First-principles data

La3Y2 in R-3m
functional: LDA
electronic DOS in a window of about ±0.2 eV centered on the Fermi energy: 1.598 states/eV per atom

(001)-oriented NiHfAs2 surface in Pnma, 13.0-Å-thick slab
functional: r2SCAN+rVV10
electronic DOS in a window of about ±0.2 eV centered on the Fermi energy: 0.540 states/eV per atom